Simulation summary

compound  case  method  transmission coefficient κ (Eckart tunneling, highest TS, 100 °C)  transmission coefficient κ (Eckart tunneling, highest TS, 200 °C)  transmission coefficient κ (Eckart tunneling, highest TS, 300 °C)  transmission coefficient κ (Eckart tunneling, highest TS, 400 °C)
reaction TiF4(g) + SiH2Cl2(g) → Ti(SiHCl2)F3(g) + HF(g)  -  ωB97M-V//ωB97X-D3(BJ)  1.5  1.3  1.2  1.1
exchange reaction NbBr5(g) + Si2H6(g) → NbHBr4(g) + SiH3SiH2Br(g)  -  ωB97M-V//ωB97X-D3(BJ)  1  1  1  1
vapor-phase conversion of Mo(CO)5 into MoH(SiHCl2)(CO)5 via SiH2Cl2 oxidative addition  -  ωB97M-V//ωB97X-D3(BJ) (ωB97X-V for some structures)  1  1  1  1
the gas-phase abstraction Ru(PhEt)(chd) + H → Ru(cyclo[CH2CHCHCHCHCH])(PhEt) + H2  PhEt: ethylbenzene, chd: 1,3-cyclohexadiene  ωB97M-V//ωB97X-D3(BJ)  2.2  1.7  1.4  1.3
the gas-phase protolysis Al(CH3)3 + CH3OH → Al(CH3O)(CH3)2 + CH4  -  ωB97M-V//ωB97X-D3(BJ)  1  1  1  1
insertion reaction BCl3 + SiCl2 → BCl2SiCl3 in the gas phase  -  ωB97M-V//ωB97X-D3(BJ)  1  1  1  1
gas-phase reaction Ru(EtCp)(dmpd) + C6H5OH → Ru(OC6H5)(dmpd) + EtCpH  second reactant: a molecular model of a phenolic hydroxyl; surface modeled: an oxidised carbon mask, or a resist; EtCpH: 1-ethylcyclopentadiene, dmpd: 2,4-dimethylpentadienyl  ωB97M-V//ωB97X-D3(BJ)  1  1  1  1
gas-phase silylation Co(acac)2 + SiH4 → Co(SiH3)(acac) + Hacac  Hacac: acetylacetone (enol), acac: acetylacetonate  ωB97M-V//ωB97X-D3(BJ)  1  1  1  1
gas-phase abstraction MoH2Cp2 + CH3 → MoHCp2 + CH4  -  ωB97M-V//ωB97X-D3(BJ)  1  1  1  1
WO2Cl + HCl abstraction channel of the gas-phase H + WO2Cl2 reaction  -  ωB97M-V//ωB97X-D3(BJ)  1.3  1.2  1.1  1.1
the gas-phase ligand exchange RhCl(PF3)2 + SiH2Cl2 → RhH(PF3)2 + SiHCl3  -  ωB97M-V//ωB97X-D3(BJ)  1  1  1  1
gas-phase reaction HfCp2Cl2 + cyclo[NHSiH2NHSiH2] → Hf(NHSiH2NHSiH2Cl)Cp2Cl  second reactant: a molecular model of a silazane ring of two Si; surface modeled: silicon nitride  ωB97M-V//ωB97X-D3(BJ)  1  1  1  1
MoO2Br + HBr abstraction channel of the gas-phase H + MoO2Br2 reaction  -  ωB97M-V//ωB97X-D3(BJ)  1.1  1  1  1
gas-phase protolysis Rh(acac)3 + HCl → Rh(acac)2Cl + Hacac  Hacac: acetylacetone (enol), acac: acetylacetonate  ωB97M-V//ωB97X-D3(BJ)  1  1  1  1
vapor-phase conversion of RhCl(CO)2 into RhH(OH)Cl(CO)2 via H2O oxidative addition  -  ωB97M-V//ωB97X-D3(BJ)  2.1  1.6  1.3  1.2
exchange reaction TiBr4(g) + BCl3(g) → TiBr3Cl(g) + BBrCl2(g)  -  ωB97M-V//ωB97X-D3(BJ)  1  1  1  1